Calculated properties

| Compound | Space group | System | Functional | Remark | Formation enthalpy [eV] |
|---|---|---|---|---|---|
| MgH6Cu3O6Cl2 | P-3m1 | neutral vacancy on the copper sublattice, 36-atom host supercell, chemical potentials taken from the elemental phases | HSE06 | doubtful: it includes the strain energy of another functional's geometry | 4.9 |